When a neutral W$_{Se}$ center (site 1 of 7) in monoclinic TaW$_3$SSe$_7$ (Cm, No. 8) (calculated in a cell of 24 atoms) is calculated with LDA, the D(E) averaged from about 0.4 eV below to about 0.4 eV above E$_F$ is 0.416 states/eV per atom.
We ran r2SCAN on As substituting for Bi in BaBi2Al2O7 (R32) (1 in 8) and found that its ΔE$_{sub}$ is -0.75 eV.